rVV10 predicts that a neutral Cl vacancy in MnCl2Br2 [P-1] (30-atom cell, from the pure elements) has a defect formation energy of 1.58 eV. vdW-DF-cx gives a Hf2MnIn(110) slab [P4/mmm] (8.9 Å thick film) a DOS within ~0.2 eV of EF of 0.828 states/eV per atom.